Computed values

Formula & Space group & System & Theory & Remark & Result \\
\hline
NbMo2Al8 & - & (100) film, about 14 Å thick (on the ordered crystal's own axes), with Ti for the outermost Al & r²SCAN & - & density of states within about 0.2 eV of the Fermi energy 0.350 states/eV per atom \\
(11-20) BaSrZn$_2$Sn$_2$ surface & P-3m1 & 9.2 Å film & GGA-PBEsol & - & density of states within about 0.2 eV of the Fermi energy 0.227 states/eV per atom \\
(110) Y$_5$PdIn$_4$ surface & P4/mmm & 9.9 Å film & GGA-PBEsol & - & density of states within about 0.2 eV of the Fermi energy 0.768 states/eV per atom \\
ZrPd$_5$Ag$_2$ & I4/mmm & - & r²SCAN & - & density of states within about 0.2 eV of the Fermi energy 0.331 states/eV per atom \\
(010) SrCuMnTe$_3$ surface & P2$_1$/m & 6.2 Å film & GGA-PBEsol & - & density of states within about 0.2 eV of the Fermi energy 0.353 states/eV per atom; spin polarization around the Fermi energy 29.44 %; highest spin magnetic moment among all atomic sites 3.871 μ_B \\
CaPd$_4$In$_2$ & - & (100)-oriented film, about 8 Å thick (on the ordered crystal's own axes), with Ga for the outermost In & LDA & doubtful & density of states within about 0.2 eV of the Fermi energy 0.478 states/eV per atom \\
(110) Ti$_2$TaZn surface & P4/mmm & 6.8 Å film & AM05 & doubtful: the cells may differ in a second way, such as a distortion that only some of them made, so their differences needn't come from the stated change & density of states within about 0.2 eV of the Fermi energy 1.295 states/eV per atom \\
(11-20) MgLaNi$_2$Ga$_2$ surface & P-3m1 & 6.3 Å film & HSE & - & density of states within about 0.2 eV of the Fermi energy 0.660 states/eV per atom \\